Calculated properties

- reaction H2O* + O* → 2 OH* on Ru(0001) precovered with 9.8 CO per nm², supercell area of 1.02 nm²: RPBE//rev-vdW-DF2 (remark: not checked against measurements) reaction energy (each species adsorbed separately) 0.25 eV
- H2* dissociation to 2 H* on Mo(110) pre-covered with 10.7 O atoms/nm², supercell area of 1.12 nm²: optB88-vdW//rev-vdW-DF2 (remark: not checked against measurements; the layer rearranges into a lower form than its reference; the layer has a lower arrangement that the search missed) reaction energy (each species adsorbed separately) -0.66 eV
- the reaction SiCl3OCH(CH3)2* → SiCl2OCH(CH3)2* + Cl* on Si/Ti-terminated C54-TiSi2(131) (axes a < b < c): r2SCAN+rVV10//rev-vdW-DF2 (remark: not checked against measurements) reaction energy (each species adsorbed separately) -2.24 eV
- Ta adatom formation via Ta((CH3)3CN)* → Ta* + (CH3)3CN* on the Si-terminated (10-12) face of TaSi2: r2SCAN+rVV10//rev-vdW-DF2 (remark: this method puts whole depositions too far uphill) reaction energy (each species adsorbed separately) 0.88 eV
- OH-terminated amorphous SiO2 (4.1 OH nm⁻²), reaction O-[C5H13O2Si]* + RuCp2 → O-Ru(C5H5)* + [C5H13O2Si]C5H5 (RuCp2 = bis(cyclopentadienyl)ruthenium) at a full inhibitor layer of trimethoxy(propyl)silane (bound by Si(nPr)(OMe)3 + H* → SiC5H13O2* + CH4O; 2.8 per nm²), less one molecule per cell,, surface cell area 1.45 nm²: rev-vdW-DF2//r2SCAN+rVV10 (remark: not checked against measurements; one patch of a glass that a learned potential made; the slab has a lower form) reaction energy (from the separated reactants to the adsorbed products) 3.01 eV
- Si(001)-(2×1)-H surface, reaction H* + H* → H2(g) (recombinative desorption; both atoms leave one Si atom) with both atoms from the first of two neighbouring top atoms that aren't dimerised (SiH-H and SiH-H), 2.36 nm² supercell: ωB97M-V//r2SCAN+rVV10 (remark: not checked against measurements) reaction energy (to the separated products) 1.89 eV, reaction energy (to the adsorbed products, before desorption) 2.05 eV
- the reaction C2H5* → CH3CH* + H* on Si-terminated Mo3Si(110): r2SCAN+rVV10//rev-vdW-DF2 (remark: not checked against measurements) reaction energy (each species adsorbed separately) 0.67 eV
- Langmuir–Hinshelwood step H2* + I* → HI* + H* on Si-terminated tetragonal MoSi2(112): r2SCAN+rVV10//rev-vdW-DF2 (remark: not checked against measurements) reaction energy (each species adsorbed separately) 0.79 eV